Calculated properties

compound	symmetry	system	functional	remark	ionisation energy [eV]
CdSnSCl2	Cmcm, no. 63	2D sheet, N = 2 layers	TASK	-	6.08
SrCu2Se2	P-3m1, no. 164	(11-20) surface plane, 6.2 Å thin film	HISS	-	4.57
AuRhO2	P63/mmc, no. 194	(10-10) surface plane, 10.6 Å thin film	HSE06 hybrid DFT	-	5.26
In4GaP5	I-4, no. 82	(100) surface plane, 18.3 Å thin film	optB88-vdW	-	4.56
Li2TeS3	P21/c	(010) surface, 5.7 Å film	DFT (PBEsol)	-	4.95
Mg2Pb3S4Se	R-3m, no. 166	(11-20) surface plane, 4.0 Å thin film	HSEsol	-	5.84
Pb3CdSeTe3	Amm2, no. 38	(010) surface plane, 13.2 Å thin film	HSE06 hybrid DFT	-	4.92
Hg3Zn2Te5	Imm2	(100) surface, 8.9 Å film	DFT (PBEsol)	-	5.00
In7GaSe8	-	2D sheet	sX-LDA	doubtful	6.54
AmCl3	P63/m, no. 176	(0001) surface plane, 4.1 Å thin film	HSE06 hybrid DFT	-	7.98
Tl2MnSnCl6	R-3, no. 148	(11-20) surface plane, 3.7 Å thin film	DFT (PBEsol)	not the ground state	5.02
BaSr4O5	C2/m, no. 12	(010) surface plane, 5.5 Å thin film	HSE06 hybrid DFT	-	3.46
SrPbZn2O2S2	P3m1, no. 156	2D sheet, 1L nanosheet	DFT-LDA	doubtful	7.11
NaIrS2	P-3m1, no. 164	(10-10) surface plane, 6.3 Å thin film	HSE06 hybrid DFT	-	5.46
Mg2Cd3Te5	R3m, no. 160	(11-20) surface plane, 4.6 Å thin film	PBEsol+D3	-	5.67
InAl2NAs2	Cm, no. 8	(010) surface plane, 3.7 Å thin film	r2SCAN+D3(BJ)	-	5.81